First-principles data

Task: estimate the r2SCAN+rVV10 result for NH4ZnBr3 (P1).
Answer: electrons per atom (filled shells, N 2p) 4.2, band centre from the valence band top (filled shells, N 2p) -8.06 eV, electrons per atom (filled shells, H 1s) 0.5, band centre from the valence band top (filled shells, H 1s) -8.05 eV, electrons per atom (filled shells, Zn 3d) 10 and band centre from the valence band top (filled shells, Zn 3d) -5.52 eV

Q: What does r2SCAN+rVV10 give for C16H13BrO2 (P21)?
A: The mean Bader basin volume (C) is 10.2 Å³, the mean Bader basin volume (H) is 6.3 Å³, the mean Bader basin volume (O) is 16.2 Å³ and the mean Bader basin volume (Br) is 32.2 Å³.

Task: estimate the DFT (r2SCAN) result for CuSc2Si (P21/m).
Answer: bulk modulus 96 GPa

Task: estimate the hybrid DFT (HSE06) result for LaAgSn (Pnma).
Answer: theoretical band gap 0.00 eV